We ran PBEsol on CdMg2Se2Te (space group P21, #4) and found that its formation enthalpy is -0.88 eV atom⁻¹.
When PbCdSn2Te4 (space group P2/m) (-1.6% uniaxial strain along [001]) is calculated with r2SCAN, the volume is 31.7 Å3/atom.
When Al2O3S5W2 (space group Imm2, #44) is calculated with PBEsol, the formation enthalpy is -1.27 eV atom⁻¹.
We ran PBEsol+SOC on CoMnNi4 (space group Pmm2, #25) and found that its calculated electronic band gap is 0.00 eV.
When Y3ZnAl2 (space group P4/mmm) is calculated with r2SCAN+rVV10+SOC, the density of states within about 0.2 eV of the Fermi energy is 0.447 states/eV per atom.
When Sc2ZnAl3 (space group R-3m) is calculated with r2SCAN, the volume is 17.6 Å3/atom.
When RhCu2Ga (space group P4/mmm) (+3% uniaxial strain along [110]) is calculated with HSE06, the softest optical mode frequency at q = 0 (negative if unstable) is 141.7 cm⁻¹.
We ran mTASK on cadmium oxide (space group P63mc, #186) and found that its calculated direct gap E_g,dir is 0.960 eV. As measured, CdO (cubic, Fm-3m) has a smallest direct gap of 2.27 eV.
We ran HSE06+D3 on O (space group Cmcm) (at 6 GPa) and found that its volume is 9.8 Å3/atom.
When NaCaLuH6 (space group P-6) (at 5 GPa) is calculated with PET-OMat-S (machine-learned potential) (remark: without LO-TO splitting), the highest phonon wavenumber at q = 0 (without LO–TO splitting) is 1302 cm⁻¹.
When MgCuAl (space group Imma) is calculated with WC, the density of states within about 0.4 eV of the Fermi energy is 0.269 states/eV per atom.
We ran BEEF-vdW on ordered LiSn0.5Ge0.5Se1.5S0.5 (space group Cm, #8) ((100) biaxial strain, ε = -0.8%) and found that its strain energy is 0.758 meV/atom and its mean in-plane stress σ_∥ (positive = tensile) is -0.576 GPa.
When alpha-NaFeO2-type HfN2Sr (space group R-3m, #166) is calculated with PET-OMAD-S (machine-learned potential), the formation enthalpy is -1.55 eV atom⁻¹.
When Li2MgPbSSe3 (space group P1, #1) is calculated with PBEsol (remark: doubtful), the relative permittivity ε_r (electronic contribution, averaged over directions) is 6.866 and the zero-frequency electronic refractive index (directional average) is 2.620.
When HgMg5O6 (space group P4/mmm, #123) is calculated with MACE-MPA-0 (machine-learned potential), the volume is 10.9 Å3/atom.
When sulfur (space group C2/m, #12) is calculated with HSE06+D3(BJ), the calculated direct gap E_g,dir is 1.903 eV.
We ran PBEsol on CuNa5Sb2 (space group R-3m, #166) and found that its hole effective mass (harmonic mean over directions) is 0.422 m_e, its arithmetic mean of the Voigt and Reuss shear moduli is 6.53 GPa, its E_VRH is 17.93 GPa, its C11 is 45.11 GPa and its C12 is 19.96 GPa.
When AtCl3 (space group Cmc21, #36) (shear strain of +5.4% between the [100] and [001] directions) is calculated with HSE06+D3 (remark: doubtful: it relaxed to a cell whose proportions differ from the given one's by over 8%), the calculated direct gap E_g,dir is 2.524 eV, the strain energy is 0.756 meV/atom and the shear stress τ is 0.128 GPa.
When Zn2CdHgS3Se (space group Amm2) (+2.25% biaxial strain in the (100) plane) is calculated with PET-OMat-S (machine-learned potential), the volume is 24.7 Å3/atom.
We ran MACE-MPA-0 (machine-learned potential) on TiW4 (space group I4/m, #87) and found that its bulk modulus B_0 is 293 GPa.
When wurtzite BeO (space group P63mc) (+0.75% biaxial strain in the (11-20) plane) is calculated with LDA, the calculated direct gap E_g,dir is 7.591 eV. Experimentally, unstrained BeO (bromellite, P63mc) has a band gap of 10.2 eV.
When Y2AgSn (space group Amm2) is calculated with SCAN, the density of states within about 0.2 eV of the Fermi energy is 0.624 states/eV per atom and the average electron speed at the Fermi level is 3.178 10⁵ m/s.
We ran PBEsol on Cu4P (space group I4/m, #87) and found that its softest optical mode frequency at q = 0 (negative if unstable) is 89.79 cm⁻¹.
When AlBaCuSi2 (space group I-4m2, #119) (under uniaxial strain of -0.8% in the [001] direction) is calculated with r2SCAN, the volume is 19.8 Å3/atom.
We ran HSE06 on LuO4W (space group Cmmm, #65) and found that its softest optical mode frequency at q = 0 (negative if unstable) is 56.71 cm⁻¹.
We ran Tersoff (force field) on SiGe7 (space group P-4m2) (at 2 GPa) (remark: without LO-TO splitting) and found that its highest phonon wavenumber at q = 0 (without LO–TO splitting) is 446 cm⁻¹.
We ran r2SCAN on Sr2IrH5 (space group I4mm) (+3.6% uniaxial strain along [001]) and found that its strain energy is 4.754 meV/atom and its axial stress under uniaxial loading (tensile positive) is 3.062 GPa.
We ran G0W0+BSE on F2Sr2Te2Zn (space group P-4m2, #115) and found that its n(589 nm) with excitonic effects is 2.458.
When Ba4BiBrTe2 (space group I4/mmm, #139) is calculated with HSE06, the formation enthalpy is -1.86 eV atom⁻¹.
We ran r2SCAN on MnIr5 (space group Cmmm) and found that its net magnetic moment μ is 0.37 μ_B/atom.
When Ti2AlC MAX phase (space group P63/mmc) is calculated with rMS-RPBEl, the density of states within about 0.2 eV of the Fermi energy is 0.341 states/eV per atom.
When Ta2TiSi3C6 (space group P3m1) (+3.6% shear strain between [0001] and [11-20]) is calculated with PBEsol+DMFT, the largest persistent d-electron local moment in the paramagnet is 0.075 μB, the maximum short-time (τ = 0) d-shell moment is 1.466 μB and the quasiparticle mass enhancement is 1.021.